HSE06 predicts that a thin film exposing the (10$\bar{1}$0) face of Au$_{5}$Al (thickness ≈ 13 Å, indexed as {11-20} in the underlying hexagonal cell, Hg substituted for the outermost Au) has a computed VBM–CBM gap of 0.00 eV. r²SCAN+D3(BJ) predicts that Sb replacing Se (site 1 of 3) in ordered NbMoS$_{2.5}$Se$_{1.5}$ in P1, No. 1 (sublattice concentration 1/6) has a D(E) averaged from about 0.4 eV below to about 0.4 eV above E$_{F}$ of 0.524 states/eV per atom. vdW-DF-C09 predicts that the Sr$_{2}$HfPbO$_{6}$ (0 1 0) surface in P2$_{1}$/c, No. 14 (d$_{slab}$ = 5.9 Å) (remark: doubtful: it includes the strain energy of another functional's geometry) has a surface energy σ of 1.35 J m⁻². HSE06 predicts that the (010) surface of Mn5FeCo6 in Cmmm (6.0 Å film) (remark: doubtful: it includes the strain energy of another functional's geometry) has a surface energy σ of 1.24 J m⁻². LAK gives a neutral Sn-site vacancy in Rh$_{6}$SnSb in Fm$\bar{3}$m, No. 225 (pure-element reservoirs, 32-atom supercell) (remark: doubtful: it includes the strain energy of another functional's geometry) an energy of formation of 2.40 eV. GGA-PBEsol predicts that the Ta$_{2}$Nb$_{2}$CrN$_{5}$ (1 1 0) surface in I4mm, No. 107 (d$_{slab}$ = 6.5 Å) (remark: not the ground state) has a spin polarisation in the vicinity of the Fermi level of -2.51 % and a largest atomic spin magnetic moment of 2.566 μB. HSE06+D3 gives TiS2I2 in P-1 a cell volume per atom of 28.9 Å³/atom. rev-vdW-DF2 gives TaNb$_{2}$ in I4/mmm, No. 139 a computed VBM–CBM gap of 0.00 eV. SevenNet-0 (machine-learned potential) gives neutral antisite As on the P sublattice (site 2 of 6) in ordered In$_{0.5}$Ga$_{0.5}$P$_{0.75}$As$_{0.25}$ in Pm, No. 6 (pure-element reservoirs, 32-atom supercell) an energy of formation of 0.03 eV. optB88-vdW predicts that the Mg$_{3}$Ir$_{2}$Ag (1 1 0) surface in P4/mmm, No. 123 (d$_{slab}$ = 4.5 Å) has a work function of 3.68 eV. rev-vdW-DF2 gives ZrSn$_{3}$TeS$_{7}$ in Pm, No. 6 a cell volume per atom of 24.3 Å³/atom. rSCAN predicts that Cs$_{2}$In$_{2}$As$_{2}$O in C2/m, No. 12 (remark: doubtful: it includes the strain energy of another functional's geometry) has an E$_{form}$ of -0.91 eV atom⁻¹. DD-r²SCANH gives P substituting for O (4-fold site) in M-type LuTaO4 in C2/c (3.12% P) a computed E$_{LUMO}$ − E$_{HOMO}$ of 2.598 eV, a total spin magnetic moment of the cell of 1 μB and a largest atomic spin magnetic moment of 0.450 μB. HSE06 gives TaTi$_{2}$Fe in Ama2, No. 40 a cell volume per atom of 15.2 Å³/atom. r²SCAN predicts that a neutral B interstitial in ordered Ta$_{0.5}$Nb$_{0.5}$W$_{2}$Mo in P$\bar{4}$m2, No. 115 (pure-element reservoirs, 32-atom supercell) has an energy of formation of 1.84 eV. WC gives Zn replacing Ga in BiGaO$_{3}$ in P2$_{1}$/c, No. 14 (sublattice concentration 1/8) a total spin magnetic moment of the cell of 1 μB and a largest atomic spin magnetic moment of 0.189 μB.